Within r²SCAN, a (110)-oriented aluminum antimonide surface is found to have an IP of 5.08 eV. Experiment gives it an ionisation energy of 5.22 eV (single crystal, (110) face, 2e+17 carriers per cm³, 300 K, p-type, photoemission threshold). a (101)-oriented β-vanadium oxysulfate surface (Pnma, no. 62) was studied in r2SCAN+rVV10, where its IP equals 6.66 eV. a (112)-oriented Ac2Be2O5 surface (C2/c, no. 15) was studied in r²SCAN, where its IP equals 5.15 eV. a (100)-oriented theta-aluminium oxide surface (C2/m, no. 12) was studied in r²SCAN, where its IP equals 7.11 eV. a (121)-oriented Gd2AsO5 surface (P4/n, no. 85) was studied in r²SCAN, where its IP equals 5.91 eV. Within r²SCAN, a (110)-oriented tetragonal thallium monoselenide surface is found to have an IP of 4.61 eV. a (10-14)-oriented MgTiN2 surface (R-3m, no. 166) was studied in r²SCAN, where its IP equals 4.31 eV. Within r²SCAN, the (100) surface of HoAsO4 (I41/amd) (remark: 4f levels left out) is found to have an IP of 7.82 eV. Within r2SCAN+D4, a (0001)-oriented AlGeSe3 surface (P-31m, no. 162) is found to have an IP of 6.07 eV. a (0001)-oriented BaMg5Bi4 surface (P-3m1, no. 164) was studied in r2SCAN+rVV10, where its IP equals 4.19 eV. Within r²SCAN, a (100)-oriented Cs3SCl surface (Pnma, no. 62) is found to have an IP of 2.51 eV. a (100)-oriented Zn5Se4S surface (Imm2, no. 44) was studied in r2SCAN+rVV10, where its IP equals 6.02 eV. Within r²SCAN, the (10-1) surface of Ca2YNbO6 (P21/c) is found to have an IP of 5.82 eV. Within r²SCAN, a (01-15)-oriented thorium(IV) nitride surface (R-3m, no. 166) is found to have an IP of 3.49 eV. Within r²SCAN, the (100) surface of Bi2Cu(SeO3)4 (P21/c) is found to have an IP of 6.67 eV. Within r²SCAN, a (102)-oriented AcAgSe2 surface (P2_1/c, no. 14) is found to have an IP of 4.65 eV. a (01-12)-oriented CaTi(BO3)2 surface (R-3, no. 148) was studied in r²SCAN, where its IP equals 7.66 eV. a (0001)-oriented TlLaSe2 surface (R-3m, no. 166) was studied in r²SCAN, where its IP equals 4.61 eV. a (21-31)-oriented β-tellurium trioxide surface was studied in r2SCAN+rVV10, where its IP equals 6.35 eV. Within r²SCAN, a (100)-oriented Zn2NCl surface (Pna2_1, no. 33) is found to have an IP of 5.85 eV. Within r²SCAN, a (001)-oriented Ge2Te3 surface (C2/c, no. 15) is found to have an IP of 5.32 eV. a (10-14)-oriented RbCd4P3 surface (R-3m, no. 166) was studied in r2SCAN+rVV10, where its IP equals 3.76 eV. a (110)-oriented LiCrSi2O6 surface (C2/c, no. 15) was studied in r2SCAN+U, where its IP equals 6.26 eV. a (010)-oriented TiGeTe4 surface (Cmc2_1, no. 36) was studied in r2SCAN+rVV10, where its IP equals 4.76 eV.